Calculated properties

At the WC level, B2 LuIr [Pm3̄m, No. 221] ((001) in-plane biaxial strain of +1%) (remark: doubtful) shows a DOS within ~0.2 eV of EF of 0.267 states/eV per atom and a Fermi-surface average of vF of 2.575 10⁵ m/s.
At the rVV10 level, hexagonal GST-124 [R3̄m, No. 166] (remark: doubtful) shows a DOS within ~0.2 eV of EF of 0.270 states/eV per atom.
According to DFT (PBEsol), RuBC [P-6m2] has a DOS within ~0.2 eV of EF of 0.827 states/eV per atom, a Fermi-surface average of vF of 3.765 10⁵ m/s, a spin polarization near EF of -3.04 % and a largest single-site spin moment (m_max) of 0.668 Bohr magnetons.
At the PBE+D3(BJ) level, hexagonal ruthenium diselenide (RuSe₂) [P6₃/mmc, No. 194] shows a DOS within ~0.2 eV of EF of 0.974 states/eV per atom, a Hill shear modulus of 18.24 GPa, a Young's modulus (Voigt–Reuss–Hill average) of 49.19 GPa, an E − E_pyrite of 364.8 meV/atom and a Poisson's ratio (Voigt–Reuss–Hill average) of 0.349.
At the DFT (PBE) level, Ni3Cu [I4/mmm] (+3% uniaxial strain along [110], other dimensions held) shows a DOS within ~0.2 eV of EF of 1.269 states/eV per atom, a Fermi-surface average of vF of 2.067 10⁵ m/s, a spin polarization near EF of -68.97 %, a largest single-site spin moment (m_max) of 0.575 Bohr magnetons, an energy relative to the unstrained structure of 8.522 meV/atom and a σ (uniaxial, tension positive) of 7.878 GPa.
At the revPBE level, C15 ZrV2 [Fd-3m] shows a DOS within ~0.2 eV of EF of 1.862 states/eV per atom.
According to DFT (PBE), orthorhombic CuFeCoAu [Pmm2, No. 25] ((001) in-plane biaxial strain of -0.8%) has a DOS within ~0.2 eV of EF of 0.608 states/eV per atom, a Fermi-surface average of vF of 4.179 10⁵ m/s, a spin polarization near EF of -46.10 %, a largest single-site spin moment (m_max) of 2.842 Bohr magnetons, an energy relative to the unstrained structure of 0.164 meV/atom and a mean in-plane stress σ∥ (positive = tensile) of -0.301 GPa.
According to DFT (PBE), cubic Zr₆CuZn [Pm3̄, No. 200] has a DOS within ~0.2 eV of EF of 1.083 states/eV per atom.